Simulation summary

Ba₂Pd₆GaAs (R3̄m) by r2SCAN => colour CIELAB (L*) 75, colour CIELAB (a*) 0.00, colour CIELAB (b*) -1, colour CIELAB (C*) 1